InGaZnO4 (amorphous, quench rate = 270 K/ps), O atom (bonded to 2 In and 1 Zn; 3.05 Å from the defect) at an O vacancy holding one H (charge -1; as H on metal; the missing O was bonded to 1 In and 2 Ga; nearest metals Ga at 1.7 Å, Ga at 1.8 Å, In at 2.5 Å, Ga at 3.4 Å and Zn at 3.4 Å)
functional: HSE06 on r²SCAN geometries
remark: such values missed their lab check; a learned potential made the glass; metals trap two of the electrons, and in HSE06 such forms are almost never as stable as charge +1; includes a lasting rearrangement of the glass
¹⁷O NMR quadrupolar coupling parameter C_Q: 5.88 MHz